Simulation summary

tetragonal lithium thiophosphate (space group I-42m), at 5 gigapascals / HSE06@PBE / computed smallest direct gap: 3.946 eV
rhombohedral K₃SbTe₄ (space group R3c), -1.6% [11-20] uniaxial strain / PW91 / computed smallest direct gap: 0.350 eV
M'-type lutetium tantalate, at 5 gigapascals / HSE06@PBE / computed smallest direct gap: 6.268 eV
cubic indium germanate (space group Fd-3m), (110) in-plane biaxial strain of +1%, no out-of-plane cell relaxation / r2SCAN / computed smallest direct gap: 1.932 eV; vs measured: unstrained In2Ge2O7 (C2/m): band gap 4.43 eV
PbCdSSe (space group R3m), at 1 GPa / r2SCAN+D3(BJ) / computed smallest direct gap: 1.281 eV
orthorhombic sodium germanate (space group Cmc2₁), (001) biaxial strain, ε = -1.5% / GLLB-SC / computed smallest direct gap: 6.777 eV
tetragonal LuSiGeNbO₈ (space group I-4m2), at 2 gigapascals / HSE06+D3(BJ)-ATM / computed smallest direct gap: 4.629 eV
orthorhombic lithium bismuth niobium oxide Li₂BiNbO₆ (space group Amm2), -1.5% [010] uniaxial strain / PBEsol (remark: doubtful: the gap is so narrow that the bands may be crossed or inverted) / computed smallest direct gap: 0.208 eV